formula; space group; case; theory; remark; result
TlAlPAs; I41md, tetragonal; at the lattice parameters of InAlPAs; MS2; -; DOS near EF (about ±0.2 eV) 0.290 states/eV per atom
Rh2CoGe; I4/mmm; on the lattice of Rh2CoSn; MVS; -; "DOS near EF (about ±0.2 eV) 1.085 states/eV per atom; average Fermi velocity 2.459 10⁵ m/s; spin polarization P close to the Fermi level -69.91 %; maximum spin magnetic moment on a single atom 2.204 Bohr magnetons"
Mg2SnHg2S5; R3m; -; BEEF-vdW; -; DOS near EF (about ±0.2 eV) 0.155 states/eV per atom
tantalum(IV) sulfide; R-3m, rhombohedral; -; r²SCAN+D3(BJ); -; DOS near EF (about ±0.2 eV) 0.506 states/eV per atom
ZrW2Se4Te2; P3m1, trigonal; -; r2SCAN; -; DOS near EF (about ±0.2 eV) 0.387 states/eV per atom
YSc2InC; P4/mmm, tetragonal; -; WC; -; DOS near EF (about ±0.2 eV) 0.211 states/eV per atom
Ru2NiAl2; I4mm, tetragonal; uniaxially strained by -2.4% along [001]; r2SCAN; -; "DOS near EF (about ±0.2 eV) 0.989 states/eV per atom; energy difference ΔE with respect to the unstrained lattice 4.490 meV atom⁻¹; uniaxial stress (tension positive) -4.562 GPa"
Sc3Mn2Ag; P4/mmm, tetragonal; -; vdW-DF2; -; "DOS near EF (about ±0.2 eV) 1.124 states/eV per atom; spin polarization P close to the Fermi level -60.75 %; maximum spin magnetic moment on a single atom 1.973 Bohr magnetons"
ZnWN2; P63mc, hexagonal; under 5 GPa pressure; mBEEF; -; DOS near EF (about ±0.2 eV) 0.025 states/eV per atom
Hf3Ta3Si4; Amm2; +2% uniaxial strain along [100], other dimensions held; r2SCAN; -; "DOS near EF (about ±0.2 eV) 0.288 states/eV per atom; energy difference ΔE with respect to the unstrained lattice 5.415 meV atom⁻¹; uniaxial stress (tension positive) 5.263 GPa"
AgCu2Cl4; P-42m, tetragonal; under 2 GPa pressure; PBEsol; doubtful: the average over energy may be far from the value at the Fermi level itself, and can even change the other way; DOS near EF (about ±0.2 eV) 0.978 states/eV per atom
Sr2Os4GeP3; Amm2; at 12 GPa; r2SCAN; -; DOS near EF (about ±0.2 eV) 0.339 states/eV per atom